First-principles data

According to r2SCAN, the (100) face of MgAu₇Al₂ [I4/mmm] has a work function of 4.74 eV.
According to r2SCAN, the (20-21) face of Au₅Tl [P6/mmm] has a work function of 4.39 eV.
At the r2SCAN level, the (121) face of TaVMo [Imma] shows a work function of 4.12 eV.
According to r2SCAN, the (100) surface of LaPtCuGe2 [P4/nmm] has a work function of 4.09 eV.
According to r2SCAN, the (105) face of Cr₂Rh₃ [I4/mmm] has a work function of 4.57 eV.
According to r2SCAN, the (10-13) surface of Mn3Pt [P63/mmc] has a work function of 4.21 eV.
According to r2SCAN, the (116) face of ScMn₂B₂ [I4/mmm] has a work function of 3.90 eV.
At the r2SCAN level, the (112) face of Ba₂AgAu₂ [C2/m] shows a work function of 2.59 eV.
At the r2SCAN level, the (130) face of Nb₃Ge [P4₂/n] shows a work function of 3.92 eV.
According to r2SCAN, the (010) surface of TiTa2O6 [C2/m] has a work function of 3.68 eV.
At the r2SCAN level, the (131) face of FeSiB [Cmcm] shows a work function of 4.58 eV.
At the r2SCAN level, the (001) face of Pt₉In₂Bi [P4/mmm] shows a work function of 4.01 eV.